When the band of the rock of NH2 bonded to Si (4 modes per cell) at the reacting site after the step Mo(CO)6 → Mo(CO)5* + CO on β-Si3N4(0001) with 6.0 NH2 and 6.0 NH per nm² (1.5 nm² cell) is calculated with r2SCAN+rVV10 (remark: the product may have lower forms), the contribution of the assigned motion to the band is 72 %.